DFT results

crystal  case  functional  remark  Bader charge of the reacting Zr atom at the transition state [e]  Bader charge of the reacting N atom at the transition state [e]  Bader charge of the reacting O atom at the transition state [e]  Bader charge of the reacting H atom at the transition state [e]
hydroxylated hexagonal La<sub>2</sub>O<sub>3</sub>(0001) surface with 10.0 OH/nm²  reaction O-Zr(NMe2)3* + H2O → O-Zr(NMe2)2(OH)* + HNMe2 (co-reactant's ligand exchange; following O-H* + Zr(NMe2)4 → O-Zr(NMe2)3* + HNMe2; the grafted Zr is bonded to one O and two OH of the surface), surface supercell of 1.20 nm²  r2SCAN+rVV10  the saddle covers only a later part of the step  2.55  -1.09  -1.27  0.39